DFT results

At the r2SCAN+U level, barium molybdenum oxide (Ba4Mo3O10) (space group No. 139) shows a net magnetic moment μ of 0.00 μ_B/atom.

At the GGA-PBEsol level, NiAlGe (space group F-43m) shows a net magnetic moment μ of 0.00 μ_B/atom.

According to r²SCAN, potassium yttrium manganese oxide (KYMnO4) (space group No. 57) (remark: the magnetic order is undecided) has a net magnetic moment μ of 0.43 μ_B/atom.

At the r²SCAN level, Ta4C3As2 (space group No. 164) shows a net magnetic moment μ of 0.00 μ_B/atom.